Computed values

## Ta2V0.25Co0.75O6 [No. 136], random-alloy phase
hybrid DFT (HSE06) results
calculated bandgap energy: 1.63 eV

## half-Heusler MnIrSb, (100)-oriented surface, terminated by half a layer of Ir over MnSb
DFT (r2SCAN) results
on-site magnetic moment μ of the outermost Mn atoms: 3.96 μB